RPBE//r2SCAN+rVV10 gives the reaction WCl4* → WCl3* + Cl* (further dissociation; following WCl5 → WCl4* + Cl*; the grafted W is bonded to four Mo of the surface) on pristine Mo(110) surface (1.12 nm² slab cell) (remark: not checked against measurements; other bonds change too) a ΔrE of -0.41 eV.
r2SCAN+rVV10//rev-vdW-DF2 predicts that CH₂CH(ads) → CH₂C(ads) + H(ads) on Ni-terminated δ-Ni₂Si(100) (axes b < a < c) (remark: not checked against measurements) has a ΔEr (each adsorbed species calculated separately) of 0.27 eV.
RPBE//rev-vdW-DF2 gives C₂H₅(ads) → C₂H₄(ads) + H(ads) on TiN(100) with mixed N/Ti termination (remark: not checked against measurements) a ΔEr (each adsorbed species calculated separately) of 0.99 eV.
rev-vdW-DF2 predicts that the reaction Al(C2H5)F2* → AlF2* + C2H5* on Al-terminated RuAl(100) (remark: this method puts whole depositions too far uphill) has a ΔEr (each adsorbed species calculated separately) of 0.75 eV.
HSE06-D3(BJ)//r2SCAN+rVV10 gives the reaction [C2H3O2]* + Mo(MeCp)(CO)2(NO) → [C2H3O2]Mo(MeCp)(CO)(NO)* + CO (Mo(MeCp)(CO)2(NO) = dicarbonyl(methylcyclopentadienyl)(nitrosyl)molybdenum) at a full inhibitor layer of acetic acid (bound by AcOH + NH2* → C2H3O2* + NH3; 4.3 per nm²) on non-crystalline Si₃N₄ with 4.3 surface NH₂ and 4.3 surface NH per square nanometer (lateral cell area: 1.16 nm²) (remark: not checked against measurements; its edge-sharing tetrahedra may be unusually reactive; one patch of a glass that a learned potential made; the slab has a lower form) a ΔEr for forming the adsorbed products from the non-interacting reactants of 0.65 eV and a reaction energy from the separated reactants to the separated products of 0.78 eV.
HSE06-D3(BJ)//r2SCAN+rVV10 with a CCSD(T) cluster correction gives the reaction NH2* → NH* + H* (decomposition of an adsorbed fragment; the group's H moves to a surface C atom that is two bonds from its site) at two neighbouring atoms of a step's edge (C-NH2 and bare C) on H-covered 4H-SiC(0001) with bilayer steps, apart from the reacting sites (2.62 nm² slab cell) (remark: not checked against measurements; the reference surface relaxed to a lower form) a ΔrE of -0.33 eV.
optB88-vdW//rev-vdW-DF2 predicts that the elementary step Pt(CH₂CHCH₂)(CH₂CCH₂)* + * → Pt(CH₂CHCH₂)* + CH₂CCH₂* on Pt(111) (remark: this method puts whole depositions too far uphill) has a ΔEr (each adsorbed species calculated separately) of 0.00 eV.
r2SCAN+rVV10 predicts that the reaction O-H* + SiH3(NSi2H6) → O-SiH3* + disilazane on SiOCH, modeled as methylated amorphous SiO₂ with 2.8 Si-CH₃ and 1.4 OH per nm² (lateral cell area: 1.45 nm²) (remark: not checked against measurements; one patch of a glass that a learned potential made; the slab may have a lower form) has a ΔEr for forming the adsorbed products from the non-interacting reactants of -0.95 eV, a reaction energy from the separated reactants to the separated products of -0.57 eV and a reaction energy for desorption of the gaseous product of 0.38 eV.
optB88-vdW//rev-vdW-DF2 predicts that the reaction TaNI* → TaN* + I* on N-terminated ε-TaN(10-11) (remark: this method puts whole depositions too far uphill) has a ΔEr (each adsorbed species calculated separately) of -0.14 eV.
RPBE//rev-vdW-DF2 gives the reaction TiI4* + Si* → TiI3* + SiI* on Si/Ti-terminated C54-TiSi2(131) (axes a < b < c) (remark: this method puts whole depositions too far uphill; the surface itself rearranges) a ΔEr (each adsorbed species calculated separately) of 0.44 eV.
r2SCAN+rVV10//rev-vdW-DF2 predicts that the reaction Ir(cod)(Cp)* + H* → Ir(cod)* + CpH* on Ir(111) (cod: 1,5-cyclooctadiene) (remark: this method puts whole depositions too far uphill) has a ΔEr (each adsorbed species calculated separately) of -2.71 eV.
optB88-vdW//rev-vdW-DF2 gives SiCl₃OH* → SiCl₂OH* + Cl* on the Si-terminated Mo₃Si(110) surface (remark: not checked against measurements) a ΔEr (each adsorbed species calculated separately) of -0.87 eV.